Computed values

DFT-PBEsol predicts that rhombohedral Au2GeSb (space group R3m) has a mean atomic volume of 21.3 Å³ per atom. DFT-r2SCAN predicts that tetragonal AlPt2TiLa (space group I-4m2) (on the lattice of SrTiPt2Al) has a N(E) within ~0.2 eV of EF of 1.004 states/eV per atom, a polarization-averaged intraband plasma energy of 2.974 eV, an in-plane Drude plasma frequency of 3.467 eV, a c-axis Drude plasma frequency of 1.579 eV, a (ρλ)_avg over directions of 16.95 10⁻¹⁶ Ω m² and a basal-plane resistivity scaling figure of merit (ρ0λ) of 12.71 10⁻¹⁶ Ω m².